Computed values

At the PBEsol on HSE06 geometries level, a cadmium-on-aluminum substitution (Cd_{Al}) in alpha-aluminum(III) oxide (R3̄c) (Q = +1, S = 1, ~C3) shows a total spin-up minus spin-down population of the Al atoms of -0.01 electrons, a total spin-up minus spin-down population of the Cd atoms of 0.25 electrons and a total spin-up minus spin-down population of the O atoms of 1.76 electrons.